Computed values

HSE06 ΔSCF on r2SCAN+rVV10 geometries gives a surface Hf atom (bonded to 6 O, and to N of the adsorbate; 1.7 Å below the adsorbate-free surface's top heavy atom; one of 2 alike) beside intact adsorbed Zr(NMe2)4 on OH-terminated m-HfO2(-111) (terminal OH: 2.3 nm⁻², bridging OH: 2.3 nm⁻²) (0.76 nm⁻² coverage) (remark: its lab check passed, but had no case like this; its calibration, in a metal, may not carry over; at best metastable, as a reacted form is lower; less sure for a transition metal in a compound) a core-level Hf 4f7/2 binding energy (from the vacuum level of the adsorbate-free surface, calibrated to one measured line) of 21.27 eV.
r2SCAN ΔSCF on r2SCAN+rVV10 geometries predicts that a Hf atom (in a molecule with no bond to the surface; bonded to O and 11 C) of intact adsorbed Hf(MeCp)2Me(OMe) on OH-terminated α-cristobalite SiO2(101) bearing 4.9 single Si–OH groups per square nanometer (0.61 nm⁻² coverage) (remark: its lab check passed, but had no case like this; its calibration, in a metal, may not carry over; less sure for a transition metal in a compound) has a core-level Hf 4f7/2 binding energy (from the vacuum level of the adsorbate-free surface, calibrated to one measured line) of 21.17 eV.
HSE06 ΔSCF on r2SCAN+rVV10 geometries predicts that a Hf atom (bonded to 4 O, and to O of the surface) of intact adsorbed Hf(OMe)4 on (2×1)-reconstructed Si(100) surface with one Si–OH and one Si–H per dimer, all Si–OH on the same side of the row (0.85 nm⁻² coverage) (remark: its lab check passed, but had no case like this; its calibration, in a metal, may not carry over; less sure for a transition metal in a compound) has a core-level Hf 4f7/2 binding energy (from the vacuum level of the adsorbate-free surface, calibrated to one measured line) of 20.99 eV.